Compound	Space group	System	Method	Remark	Result
the gas-phase protolysis RhF6 + HCl → RhClF5 + HF	-	-	ωB97X-D3(BJ)	-	molar reaction entropy Δ<sub>r</sub>S at T = 298 K and p = 1 bar 26.4 J/(mol K); zero-point energy correction to the reaction enthalpy 0.7 kJ/mol
the second intermediate in the aqueous cleavage of the Sn-O bond of Sn(OH)3-OSn(OH)3 (a cluster model of SnO2) by H2O2 (keeping its O-O bond)	-	3 further explicit waters, etchant at 1 mol/L, a path on which the metal first binds the new group; at this point: with the bond whole and a new group other than water on the metal	ωB97M-V/SMD//B3LYP-D4	-	Wiberg index of the scissile Sn–O bond to the leaving group 0.39
InGaZnO<sub>4</sub>	P2/m, monoclinic	N on the O site neighboring a H interstitial, cation-ordered structure, O site coordinated by 2 Ga + 2 Zn, average distance 2.03 Å, total magnetic moment 1 μB for q = +1 and 0 μB for q = 0, metastable configuration for q = +1	HISS	one charge is never the lowest (negative U); the pair isn't bound at some charges; the carrier changes its orbital on the way; such barriers missed their lab check, and real ones can be far lower	classical activation energy for electron capture at charge +1, from the CC diagram 0.54 eV; Marcus barrier for electron capture in charge state +1 0.44 eV; Marcus barrier for hole capture in charge state 0 0.05 eV
cassiterite (SnO<sub>2</sub>)	-	Zn on the Sn site neighboring a H interstitial, charge 0, spin 1/2, about C1 symmetry, nucleus: Sn with 6 O at 2.01 to 2.15 Å, 2.15 Å from the atom with the most spin	PBEsol on HSE06 geometries	the isotropic part lacks core polarization	isotropic ¹¹⁹Sn hyperfine coupling constant A<sub>iso</sub> 169 MHz; A<sub>dip</sub>(¹¹⁹Sn) (A∥ = A<sub>iso</sub> + 2A_dip) 3.79 MHz
OH adsorbed on Si-terminated Mo<sub>3</sub>Si(110) with 17.7 × 10¹⁴ atoms/cm² of predeposited Si	-	slab cell with a surface area of 1.35 nm²	rev-vdW-DF2	the search may have missed a lower arrangement of the layer	shortest O-Si distance (adsorbate O, surface Si) 1.65 Å; O-H bond length of the adsorbed species 0.98 Å
TiN(100) surface with one Ti atom 4.2 Å below it replaced by Si	-	-	rev-vdW-DF2	this method missed its lab check on pure metals; run without spin, though it may be magnetic	energy to replace one titanium atom with silicon using the elemental solids as reservoirs 3.86 eV
the reaction N2H4* → 2 NH2* on Ir(111) precovered with 2.5 Me-amd per nm²	-	1.61 nm² cell, Me-amd: N,N'-dimethylacetamidinate	harmonic transition-state theory on optB88-vdW//rev-vdW-DF2	the same calculation in rev-vdW-DF2 missed its lab check on clean surfaces' barriers	lg(k<sub>fwd</sub>/s⁻¹) at 200 °C 8.7; lg(k<sub>fwd</sub>/s⁻¹) at 300 °C 9.3; lg(k<sub>fwd</sub>/s⁻¹) at 400 °C 9.8; log10 of the reverse reaction rate per site in s⁻¹ at unit coverages and 300 °C 1.2
intermediate in the aqueous oxidation of the Si-Si bond of SiH(OH)-SiH2 in the ring SiH(OH)(SiH2)3 (a cluster model of amorphous silicon) by H2O2	-	3 further explicit waters, etchant at 1 mol/L, multistep oxidation; at this point: adduct	B3LYP-D4/C-PCM	-	r(Si–Si_leaving) 2.392 Å